First-principles data

Within r2SCAN+rVV10 shifted to the HSE06 gap, Pu(SO4)(TeO3) (P21/c) is found to have a photon energy hν at the 1 per micron onset of direct absorption of 3.18 eV, a theoretical energy difference ΔE (absorption onset minus band gap) of 0.07 eV, a photon energy hν at the 10 per micron onset of direct absorption of 4.61 eV, a direct optical absorption coefficient α at λ = 589 nm of 0.00 per μm and an ideal PCE at 0.5 μm absorber thickness (direct transitions only) of 2.9 %.

Pb4O(BO3)(PO4) (P21/c) was studied in r2SCAN shifted to the HSE06 gap, where its photon energy hν at the 1 per micron onset of direct absorption equals 4.01 eV, its theoretical energy difference ΔE (absorption onset minus band gap) equals 0.10 eV, its photon energy hν at the 10 per micron onset of direct absorption equals 4.20 eV, its direct optical absorption coefficient α at λ = 589 nm equals 0.00 per μm and its ideal PCE at 0.5 μm absorber thickness (direct transitions only) equals 0.0 %.

the zinc hafnium fluoride Zn2HfF8 (C2/m) was studied in r2SCAN shifted to the HSE06 gap, where its photon energy hν at the 1 per micron onset of direct absorption equals 8.01 eV, its theoretical energy difference ΔE (absorption onset minus band gap) equals 0.81 eV, its photon energy hν at the 10 per micron onset of direct absorption equals 8.82 eV, its direct optical absorption coefficient α at λ = 589 nm equals 0.00 per μm and its ideal PCE at 0.5 μm absorber thickness (direct transitions only) equals 0.0 %.

Within r2SCAN+rVV10 shifted to the HSE06 gap, the thallium indium aluminum bromide TlInAl2Br8 (R-3) is found to have a photon energy hν at the 1 per micron onset of direct absorption of 4.45 eV, a theoretical energy difference ΔE (absorption onset minus band gap) of 0.10 eV, a photon energy hν at the 10 per micron onset of direct absorption of 4.63 eV, a direct optical absorption coefficient α at λ = 589 nm of 0.00 per μm and an ideal PCE at 0.5 μm absorber thickness (direct transitions only) of 0.0 %.

Li2AgIBr2 (Cmc2_1) was studied in r2SCAN+rVV10 shifted to the HSE06 gap, where its photon energy hν at the 1 per micron onset of direct absorption equals 4.31 eV, its theoretical energy difference ΔE (absorption onset minus band gap) equals 0.09 eV, its photon energy hν at the 10 per micron onset of direct absorption equals 5.01 eV, its direct optical absorption coefficient α at λ = 589 nm equals 0.00 per μm and its ideal PCE at 0.5 μm absorber thickness (direct transitions only) equals 0.0 %.

Within r2SCAN shifted to the HSE06 gap, La3EuHf4O14 (R-3m) is found to have a photon energy hν at the 1 per micron onset of direct absorption of 3.01 eV, a theoretical energy difference ΔE (absorption onset minus band gap) of 0.07 eV, a photon energy hν at the 10 per micron onset of direct absorption of 7.71 eV, a direct optical absorption coefficient α at λ = 589 nm of 0.00 per μm and an ideal PCE at 0.5 μm absorber thickness (direct transitions only) of 3.4 %.

Within r2SCAN shifted to the HSE06 gap, RbGe3NbO9 (P-6c2) is found to have a photon energy hν at the 1 per micron onset of direct absorption of 5.25 eV, a theoretical energy difference ΔE (absorption onset minus band gap) of 0.13 eV, a photon energy hν at the 10 per micron onset of direct absorption of 5.46 eV, a direct optical absorption coefficient α at λ = 589 nm of 0.00 per μm and an ideal PCE at 0.5 μm absorber thickness (direct transitions only) of 0.0 %.

Within r2SCAN shifted to the HSE06 gap, the calcium bismuth gallium oxide Ca2BiGaO6 (P2_1/c) is found to have a photon energy hν at the 1 per micron onset of direct absorption of 2.89 eV, a theoretical energy difference ΔE (absorption onset minus band gap) of 0.14 eV, a photon energy hν at the 10 per micron onset of direct absorption of 3.18 eV, a direct optical absorption coefficient α at λ = 589 nm of 0.00 per μm and an ideal PCE at 0.5 μm absorber thickness (direct transitions only) of 5.7 %.

the lithium cobalt gallium fluoride Li2CoGaF8 (Cmmm) was studied in r2SCAN+U shifted to the HSE06 gap, where its photon energy hν at the 1 per micron onset of direct absorption equals 4.88 eV, its theoretical energy difference ΔE (absorption onset minus band gap) equals 0.53 eV, its photon energy hν at the 10 per micron onset of direct absorption equals 5.11 eV, its direct optical absorption coefficient α at λ = 589 nm equals 0.00 per μm and its ideal PCE at 0.5 μm absorber thickness (direct transitions only) equals 0.0 %.

C9H9NO5S (P-1) was studied in r2SCAN+rVV10 shifted to the HSE06 gap, where its photon energy hν at the 1 per micron onset of direct absorption equals 3.56 eV, its theoretical energy difference ΔE (absorption onset minus band gap) equals 0.07 eV, its photon energy hν at the 10 per micron onset of direct absorption equals 3.67 eV, its direct optical absorption coefficient α at λ = 589 nm equals 0.00 per μm and its ideal PCE at 0.5 μm absorber thickness (direct transitions only) equals 1.1 %.

Within r2SCAN shifted to the HSE06 gap, VS (P63/mmc) is found to have a photon energy hν at the 1 per micron onset of direct absorption of 2.84 eV, a theoretical energy difference ΔE (absorption onset minus band gap) of 0.17 eV, a photon energy hν at the 10 per micron onset of direct absorption of 2.97 eV, a direct optical absorption coefficient α at λ = 589 nm of 0.00 per μm and an ideal PCE at 0.5 μm absorber thickness (direct transitions only) of 6.3 %.

Within r2SCAN shifted to the HSE06 gap, the lithium lanthanum niobium oxide LiLa2NbO6 (P2_1/c) is found to have a photon energy hν at the 1 per micron onset of direct absorption of 5.21 eV, a theoretical energy difference ΔE (absorption onset minus band gap) of 0.13 eV, a photon energy hν at the 10 per micron onset of direct absorption of 5.40 eV, a direct optical absorption coefficient α at λ = 589 nm of 0.00 per μm and an ideal PCE at 0.5 μm absorber thickness (direct transitions only) of 0.0 %.

N2H4·H2O (P3121) was studied in r2SCAN+rVV10 shifted to the HSE06 gap, where its photon energy hν at the 1 per micron onset of direct absorption equals 6.85 eV, its theoretical energy difference ΔE (absorption onset minus band gap) equals 0.45 eV, its photon energy hν at the 10 per micron onset of direct absorption equals 7.54 eV, its direct optical absorption coefficient α at λ = 589 nm equals 0.00 per μm and its ideal PCE at 0.5 μm absorber thickness (direct transitions only) equals 0.0 %.

Within r2SCAN+rVV10 shifted to the HSE06 gap, C12H10O16Tb2 (P-1) (remark: 4f levels left out) is found to have a photon energy hν at the 1 per micron onset of direct absorption of 4.72 eV, a theoretical energy difference ΔE (absorption onset minus band gap) of 0.02 eV, a photon energy hν at the 10 per micron onset of direct absorption of 4.79 eV, a direct optical absorption coefficient α at λ = 589 nm of 0.00 per μm and an ideal PCE at 0.5 μm absorber thickness (direct transitions only) of 0.0 %.

LaTiSbO6 (P-31c) was studied in r2SCAN shifted to the HSE06 gap, where its photon energy hν at the 1 per micron onset of direct absorption equals 5.09 eV, its theoretical energy difference ΔE (absorption onset minus band gap) equals 0.27 eV, its photon energy hν at the 10 per micron onset of direct absorption equals 5.21 eV, its direct optical absorption coefficient α at λ = 589 nm equals 0.00 per μm and its ideal PCE at 0.5 μm absorber thickness (direct transitions only) equals 0.0 %.

Within r2SCAN+U shifted to the HSE06 gap, Ca2CoSbO6 (P2_1/c) is found to have a photon energy hν at the 1 per micron onset of direct absorption of 3.08 eV, a theoretical energy difference ΔE (absorption onset minus band gap) of 0.21 eV, a photon energy hν at the 10 per micron onset of direct absorption of 3.28 eV, a direct optical absorption coefficient α at λ = 589 nm of 0.00 per μm and an ideal PCE at 0.5 μm absorber thickness (direct transitions only) of 4.1 %.

Within r2SCAN shifted to the HSE06 gap, Al2Si2O7 (C2/c) is found to have a photon energy hν at the 1 per micron onset of direct absorption of 7.63 eV, a theoretical energy difference ΔE (absorption onset minus band gap) of 0.44 eV, a photon energy hν at the 10 per micron onset of direct absorption of 8.79 eV, a direct optical absorption coefficient α at λ = 589 nm of 0.00 per μm and an ideal PCE at 0.5 μm absorber thickness (direct transitions only) of 0.0 %.

Within r2SCAN+rVV10 shifted to the HSE06 gap, Ba3InSe4Cl (I4/mcm) is found to have a photon energy hν at the 1 per micron onset of direct absorption of 3.71 eV, a theoretical energy difference ΔE (absorption onset minus band gap) of 0.41 eV, a photon energy hν at the 10 per micron onset of direct absorption of 3.92 eV, a direct optical absorption coefficient α at λ = 589 nm of 0.00 per μm and an ideal PCE at 0.5 μm absorber thickness (direct transitions only) of 0.5 %.

NaCaB5O9 (P2_1/c) was studied in r2SCAN shifted to the HSE06 gap, where its photon energy hν at the 1 per micron onset of direct absorption equals 7.68 eV, its theoretical energy difference ΔE (absorption onset minus band gap) equals 0.41 eV, its photon energy hν at the 10 per micron onset of direct absorption equals 8.49 eV, its direct optical absorption coefficient α at λ = 589 nm equals 0.00 per μm and its ideal PCE at 0.5 μm absorber thickness (direct transitions only) equals 0.0 %.

Within r2SCAN+U shifted to the HSE06 gap, the calcium magnesium nickel oxide CaMg6NiO8 (P4/mmm) is found to have a photon energy hν at the 1 per micron onset of direct absorption of 5.23 eV, a theoretical energy difference ΔE (absorption onset minus band gap) of 0.18 eV, a photon energy hν at the 10 per micron onset of direct absorption of 5.24 eV, a direct optical absorption coefficient α at λ = 589 nm of 0.00 per μm and an ideal PCE at 0.5 μm absorber thickness (direct transitions only) of 0.0 %.

Within r2SCAN shifted to the HSE06 gap, lithium gadolinium tetraphosphate (C2/c) is found to have a photon energy hν at the 1 per micron onset of direct absorption of 8.12 eV, a theoretical energy difference ΔE (absorption onset minus band gap) of 0.04 eV, a photon energy hν at the 10 per micron onset of direct absorption of 10.09 eV, a direct optical absorption coefficient α at λ = 589 nm of 0.00 per μm and an ideal PCE at 0.5 μm absorber thickness (direct transitions only) of 0.0 %.

Within r2SCAN shifted to the HSE06 gap, distrontium cerate (Pbam) is found to have a photon energy hν at the 1 per micron onset of direct absorption of 4.28 eV, a theoretical energy difference ΔE (absorption onset minus band gap) of 0.10 eV, a photon energy hν at the 10 per micron onset of direct absorption of 4.90 eV, a direct optical absorption coefficient α at λ = 589 nm of 0.00 per μm and an ideal PCE at 0.5 μm absorber thickness (direct transitions only) of 0.0 %.

Within r2SCAN+rVV10 shifted to the HSE06 gap, the cesium sodium bismuth bromide Cs2NaBiBr6 (P2_1/c) is found to have a photon energy hν at the 1 per micron onset of direct absorption of 4.15 eV, a theoretical energy difference ΔE (absorption onset minus band gap) of 0.19 eV, a photon energy hν at the 10 per micron onset of direct absorption of 4.26 eV, a direct optical absorption coefficient α at λ = 589 nm of 0.00 per μm and an ideal PCE at 0.5 μm absorber thickness (direct transitions only) of 0.0 %.

Within r2SCAN+U+rVV10 shifted to the HSE06 gap, the rubidium cobalt scandium bromide RbCo2ScBr8 (C2/m) is found to have a photon energy hν at the 1 per micron onset of direct absorption of 3.66 eV, a theoretical energy difference ΔE (absorption onset minus band gap) of 0.09 eV, a photon energy hν at the 10 per micron onset of direct absorption of 4.11 eV, a direct optical absorption coefficient α at λ = 589 nm of 0.00 per μm and an ideal PCE at 0.5 μm absorber thickness (direct transitions only) of 0.6 %.

Within r2SCAN+U shifted to the HSE06 gap, the magnesium gallium chromium oxide MgGaCrO4 (P4_122) is found to have a photon energy hν at the 1 per micron onset of direct absorption of 5.34 eV, a theoretical energy difference ΔE (absorption onset minus band gap) of 0.14 eV, a photon energy hν at the 10 per micron onset of direct absorption of 6.60 eV, a direct optical absorption coefficient α at λ = 589 nm of 0.00 per μm and an ideal PCE at 0.5 μm absorber thickness (direct transitions only) of 0.0 %.

Within r2SCAN shifted to the HSE06 gap, niobium pentoxide (P-1) is found to have a photon energy hν at the 1 per micron onset of direct absorption of 3.92 eV, a theoretical energy difference ΔE (absorption onset minus band gap) of 0.16 eV, a photon energy hν at the 10 per micron onset of direct absorption of 4.51 eV, a direct optical absorption coefficient α at λ = 589 nm of 0.00 per μm and an ideal PCE at 0.5 μm absorber thickness (direct transitions only) of 0.1 %.

β-CsCoO2 was studied in r2SCAN+U shifted to the HSE06 gap, where its photon energy hν at the 1 per micron onset of direct absorption equals 3.09 eV, its theoretical energy difference ΔE (absorption onset minus band gap) equals 0.08 eV, its photon energy hν at the 10 per micron onset of direct absorption equals 3.20 eV, its direct optical absorption coefficient α at λ = 589 nm equals 0.00 per μm and its ideal PCE at 0.5 μm absorber thickness (direct transitions only) equals 3.6 %.

Within r2SCAN+rVV10 shifted to the HSE06 gap, the lithium lead bromide Li2Pb3Br8 (C2/m) is found to have a photon energy hν at the 1 per micron onset of direct absorption of 4.05 eV, a theoretical energy difference ΔE (absorption onset minus band gap) of 0.31 eV, a photon energy hν at the 10 per micron onset of direct absorption of 4.50 eV, a direct optical absorption coefficient α at λ = 589 nm of 0.00 per μm and an ideal PCE at 0.5 μm absorber thickness (direct transitions only) of 0.0 %.

the sodium beryllium gallium chloride NaBeGaCl4 (P2_1/m) was studied in r2SCAN shifted to the HSE06 gap, where its photon energy hν at the 1 per micron onset of direct absorption equals 5.40 eV, its theoretical energy difference ΔE (absorption onset minus band gap) equals 0.26 eV, its photon energy hν at the 10 per micron onset of direct absorption equals 5.49 eV, its direct optical absorption coefficient α at λ = 589 nm equals 0.00 per μm and its ideal PCE at 0.5 μm absorber thickness (direct transitions only) equals 0.0 %.

Within r2SCAN shifted to the HSE06 gap, BaBiSbO6 (P-31c) is found to have a photon energy hν at the 1 per micron onset of direct absorption of 3.80 eV, a theoretical energy difference ΔE (absorption onset minus band gap) of 0.44 eV, a photon energy hν at the 10 per micron onset of direct absorption of 4.12 eV, a direct optical absorption coefficient α at λ = 589 nm of 0.00 per μm and an ideal PCE at 0.5 μm absorber thickness (direct transitions only) of 0.5 %.

Within r2SCAN shifted to the HSE06 gap, FeAl2Se3S (P1) is found to have a photon energy hν at the 1 per micron onset of direct absorption of 3.10 eV, a theoretical energy difference ΔE (absorption onset minus band gap) of 0.19 eV, a photon energy hν at the 10 per micron onset of direct absorption of 4.58 eV, a direct optical absorption coefficient α at λ = 589 nm of 0.00 per μm and an ideal PCE at 0.5 μm absorber thickness (direct transitions only) of 2.5 %.

Within r2SCAN shifted to the HSE06 gap, RhSbO4 (Imma) is found to have a photon energy hν at the 1 per micron onset of direct absorption of 3.76 eV, a theoretical energy difference ΔE (absorption onset minus band gap) of 0.44 eV, a photon energy hν at the 10 per micron onset of direct absorption of 3.88 eV, a direct optical absorption coefficient α at λ = 589 nm of 0.00 per μm and an ideal PCE at 0.5 μm absorber thickness (direct transitions only) of 0.4 %.